r2SCAN with HSE06's shift predicts that amorphous 37Ta₂O₅·34.2SiO₂·28.8ZrO₂ (remark: a learned potential made the glass) has a computed Eg (Tauc) of 4.88 eV and an index of refraction at 633 nm of 1.963.

r2SCAN with HSE06's shift gives amorphous Al50Hf50 oxynitride with 20% N (remark: a learned potential made the glass) a computed Eg (Tauc) of 4.48 eV and an index of refraction at 633 nm of 2.027.

r2SCAN with HSE06's shift predicts that amorphous 51.7SnO₂·33.3SiO₂·14.9Ga₂O₃ (remark: a learned potential made the glass) has a computed Eg (Tauc) of 3.26 eV and an index of refraction at 633 nm of 1.819.

r2SCAN with HSE06's shift gives amorphous Ge₁₇Si₁₄Te₁₂Se₅₇ (remark: a learned potential made the glass; this method failed a lab check: Tauc gap, between like materials) a computed Eg (Tauc) of 1.34 eV.

r2SCAN with HSE06's shift predicts that amorphous Nb62Ti20Al11Si7 oxide (remark: a learned potential made the glass) has a computed Eg (Tauc) of 4.07 eV and an index of refraction at 633 nm of 2.150.

r2SCAN with HSE06's shift gives amorphous Hf₀.₇₄Sc₀.₁₈Si₀.₀₈O₁.₄₆₁N₀.₂₉₉ (remark: a learned potential made the glass) a computed Eg (Tauc) of 4.24 eV and an index of refraction at 633 nm of 2.163.

r2SCAN with HSE06's shift gives amorphous 73.4SiO₂·26.6B₂O₃ (remark: a learned potential made the glass) a computed Eg (Tauc) of 8.33 eV and an index of refraction at 633 nm of 1.476.

r2SCAN with HSE06's shift predicts that amorphous Y80Hf14Sr6 oxide (remark: a learned potential made the glass) has a computed Eg (Tauc) of 5.25 eV and an index of refraction at 633 nm of 1.987.

r2SCAN with HSE06's shift gives amorphous (HfO₂)₀.₈₅(TiO₂)₀.₁₅ (remark: a learned potential made the glass) a computed Eg (Tauc) of 4.40 eV and an index of refraction at 633 nm of 2.132.

r2SCAN with HSE06's shift gives amorphous 49.3Ta₂O₅·41.8HfO₂·9ZrO₂ (remark: a learned potential made the glass) a computed Eg (Tauc) of 4.74 eV and an index of refraction at 633 nm of 2.112.

r2SCAN with HSE06's shift predicts that amorphous (La₂O₃)₀.₆₁₃(BaO)₀.₂₉(HfO₂)₀.₀₉₇ (remark: a learned potential made the glass) has a computed Eg (Tauc) of 4.78 eV and an index of refraction at 633 nm of 2.046.

r2SCAN with HSE06's shift gives amorphous Sn₁₄Ge₃₆Te₁₉S₃₁ (remark: a learned potential made the glass; this method failed a lab check: Tauc gap, between like materials) a computed Eg (Tauc) of 0.764 eV.

r2SCAN with HSE06's shift gives amorphous Al₀.₇₆Si₀.₂₄O₀.₆₇₉N₀.₆₂₇ (remark: a learned potential made the glass) a computed Eg (Tauc) of 4.68 eV and an index of refraction at 633 nm of 1.861.

r2SCAN with HSE06's shift gives amorphous (HfO₂)₀.₄₅(ZrO₂)₀.₃₅(SiO₂)₀.₂ (remark: a learned potential made the glass) a computed Eg (Tauc) of 5.41 eV and an index of refraction at 633 nm of 2.019.

r2SCAN with HSE06's shift predicts that amorphous 75ZrO₂·25La₂O₃ (remark: a learned potential made the glass) has a computed Eg (Tauc) of 5.21 eV and an index of refraction at 633 nm of 2.115.

r2SCAN with HSE06's shift gives amorphous 71.8HfO₂·28.2Nb₂O₅ (remark: a learned potential made the glass) a computed Eg (Tauc) of 4.37 eV and an index of refraction at 633 nm of 2.112.

r2SCAN with HSE06's shift predicts that amorphous 39.9Al₂O₃·21HfO₂·21TiO₂·18.2SiO₂ (remark: a learned potential made the glass) has a computed Eg (Tauc) of 4.40 eV and an index of refraction at 633 nm of 1.822.

r2SCAN with HSE06's shift gives amorphous Ge₂₉Sb₂₃Te₄₁Se₇ (remark: a learned potential made the glass; this method failed a lab check: Tauc gap, between like materials) a computed Eg (Tauc) of 0.410 eV.

r2SCAN with HSE06's shift gives amorphous 53.7SnO₂·22In₂O₃·24.4WO₃ (remark: a learned potential made the glass) a computed Eg (Tauc) of 3.31 eV and an index of refraction at 633 nm of 2.052.

r2SCAN with HSE06's shift gives amorphous B64Si36 oxide (remark: a learned potential made the glass) a computed Eg (Tauc) of 8.09 eV and an index of refraction at 633 nm of 1.471.

r2SCAN with HSE06's shift predicts that amorphous Si₀.₆₈Al₀.₂₆Ca₀.₀₆O₀.₈₁₃N₀.₆₆₅ (remark: a learned potential made the glass) has a computed Eg (Tauc) of 5.24 eV and an index of refraction at 633 nm of 1.790.

r2SCAN with HSE06's shift predicts that amorphous 39.3TiO₂·16Nb₂O₅·6.7Ta₂O₅·38TeO₂ (remark: a learned potential made the glass) has a computed Eg (Tauc) of 3.66 eV and an index of refraction at 633 nm of 2.241.

r2SCAN with HSE06's shift predicts that amorphous 28.2Al₂O₃·43.6HfO₂·15.4ZrO₂·12.8SiO₂ (remark: a learned potential made the glass) has a computed Eg (Tauc) of 5.67 eV and an index of refraction at 633 nm of 1.879.

r2SCAN with HSE06's shift gives amorphous Al₀.₈₁Hf₀.₁₉O₁.₃₄₆N₀.₁₆₆ (remark: a learned potential made the glass) a computed Eg (Tauc) of 4.90 eV and an index of refraction at 633 nm of 1.831.